Computed values

When a surface Hf atom (bonded to 4 F and 4 O; 2.2 Å below the adsorbate-free surface's top heavy atom) beside intact adsorbed ZnEt2 on fluorinated (-111) facet of m-HfO2 (θ_F = 18.3 nm⁻²) (adsorption density 0.76 nm⁻²) is calculated with HSE06 ΔSCF on r2SCAN+rVV10 geometries (remark: its lab check passed, but had no case like this; the surface is metastable, as it has a lower form; its calibration, in a metal, may not carry over; a bond of the surface opens; less sure, as electrons probably drifted into a level that the hole pulls down; less sure for a transition metal in a compound), the BE(Hf 4f7/2) relative to E_vac of the surface prior to adsorption (single-line experimental calibration) is 24.90 eV.